Compound; Symmetry; Case; Theory; Remark; Result
Zr7TaN8; Fm-3m, no. 225; -; anisotropic Eliashberg theory in r²SCAN; -; T_c (anisotropic Eliashberg, r2SCAN) 18.3 K
La3CuO6; P2/m, no. 10; -; BSE on r²SCAN; -; "linear dichroism in O K-edge XAS 2.42 Mb; E_CBM − E_peak for the first O K-edge XANES peak (BSE) 1.6 eV"
TlAlO3; Pnma, no. 62; -; HSE; -; calculated E_g^dir 2.06 eV
LiTiWCo2As3; P3m1; (0001) surface, no spin; r²SCAN; may be polar; surface energy γ 0.4 J/m²
Rb3Ag2GaS4; Pna21; -; r²SCAN+rVV10; -; net magnetic moment μ 0.0 μB/atom
Ca2CdSbAs; Cmc21, no. 36; temperature: 300; Boltzmann equation in PET-MAD, on a structure that the potential relaxed and DFT didn't; -; "average lattice thermal conductivity at 300 K from the Boltzmann transport equation with a machine-learned potential 1.70 W/(m K); κ_ph at 300 K along the most thermally conductive direction, from the BTE using a machine learning potential (MLP) 2.33 W/(m K); κ_L along the lowest-κ direction at 300 K (MLIP, BTE) 1.27 W/(m K); ratio of maximum to minimum directional lattice thermal conductivity at 300 K from the Boltzmann transport equation with a machine learning interatomic potential 1.83; orientation-averaged phonon thermal conductivity at 300 K excluding phonon-isotope scattering (BTE with MLIP force constants) 1.71 W/(m K); mean relative phonon linewidth at 300 K (BTE, machine-learning potential) 1.96 %"
Tl2O; R-3m; (0001) surface; r²SCAN+rVV10; -; ionization energy 5.0 eV
NaAlAs4; Pnma, no. 62; temperature: 300; Boltzmann equation in r²SCAN+rVV10; -; "Tr(κ_L)/3 at 300 K from DFT (r2SCAN) and the Boltzmann transport equation 1.84 W/(m K); r2SCAN BTE phonon thermal conductivity κ_ph in the direction of poorest heat conduction at 300 K 0.78 W/(m K); ratio of κ_L in the most conductive direction to that in the least conductive at 300 K (Boltzmann transport, r²SCAN) 4.97; average phonon linewidth-to-frequency ratio at 300 K from the Boltzmann transport equation with r2SCAN 2.17 %; off-diagonal fraction κ_OD/κ_L at 300 K (BTE, r2SCAN) 8.30 %"